First-principles data

Compound  Symmetry  Method  Formation enthalpy [eV/atom]  measured
RuO2  P42/mnm  PBE  -1.06  formation enthalpy -305 kJ/mol, or -1.054 eV/atom